Formula  Space group  Method  Result
BiTeO₄  Cc, No. 9  r2SCAN meta-GGA  density 7.92 g/cm^3; formation energy ΔEcp relative to the most competing phases -19 meV per atom; cohesive energy (E_coh) 3.87 eV/atom
NiPt(CN)6  Fm-3m  r2SCAN meta-GGA  density 2.42 g/cm^3; formation energy ΔEcp relative to the most competing phases 349 meV per atom; cohesive energy (E_coh) 5.73 eV/atom
Ti₃SiO  Cmcm, No. 63  r2SCAN meta-GGA  density 4.81 g/cm^3; formation energy ΔEcp relative to the most competing phases -15 meV per atom; cohesive energy (E_coh) 5.91 eV/atom; electronic density of states at the Fermi level N(EF) 0.38 per eV per atom
ZrTa2C3  P-3m1  r2SCAN meta-GGA  density 11.59 g/cm^3; formation energy ΔEcp relative to the most competing phases -1 meV per atom; cohesive energy (E_coh) 8.21 eV/atom; electronic density of states at the Fermi level N(EF) 0.27 per eV per atom